First-principles data

According to r²SCAN+rVV10, SO2 adsorbed on Ru(0001) precovered with 1 ML H in fcc hollows (coverage 0.99 per nm², intact) (remark: a bond of the surface opens) has a shortest bond from adsorbate S to surface Ru of 2.29 Å, a shortest bond from adsorbate O to surface Ru of 2.24 Å and a largest change in S-O bond length on adsorption of 0.071 Å.